DFT results

Q: What does r2SCAN give for La3LuO4Cl4 [I4mm] (remark: doubtful: it includes the strain energy of another functional's geometry)?
A: The mixing energy relative to LaOCl and LuOCl in the P4/nmm structure is 14.31 meV atom⁻¹.